Calculated properties

formula  symmetry  theory  result
intermetallic MgTaRuIr  No. 216  PET-OMAD-S (machine-learned potential)  Voigt–Reuss–Hill shear modulus 112.1 GPa; Hill Young's modulus E$_H$ 287.2 GPa; elastic stiffness constant C$_{11}$ 343.2 GPa; elastic stiffness constant C$_{12}$ 156.9 GPa; elastic stiffness constant C$_{44}$ 126.8 GPa; Poisson's ratio ν$_H$ in the Hill approximation 0.281
B2Al3N5  Imm2  PET-OMat-S (machine-learned potential)  Voigt–Reuss–Hill shear modulus 156.3 GPa; Hill Young's modulus E$_H$ 384.4 GPa; Poisson's ratio ν$_H$ in the Hill approximation 0.230; empirical Vickers hardness estimate 23.60 GPa; polycrystalline longitudinal sound velocity 11.60 km s⁻¹; polycrystalline shear wave velocity 6.872 km s⁻¹
BaMgAsH  P3m1  SevenNet-0 (machine-learned potential)  Voigt–Reuss–Hill shear modulus 18.84 GPa; Hill Young's modulus E$_H$ 47.90 GPa; elastic stiffness constant C$_{11}$ 82.05 GPa; elastic stiffness constant C$_{12}$ 38.45 GPa; elastic stiffness constant C$_{13}$ 18.22 GPa; elastic stiffness constant C$_{33}$ 36.26 GPa
Zn$_5$SSe$_4$  No. 82  r²SCAN  Voigt–Reuss–Hill shear modulus 31.88 GPa; Hill Young's modulus E$_H$ 82.77 GPa; elastic stiffness constant C$_{11}$ 103.4 GPa; elastic stiffness constant C$_{12}$ 46.42 GPa; elastic stiffness constant C$_{13}$ 55.19 GPa; elastic stiffness constant C$_{33}$ 94.53 GPa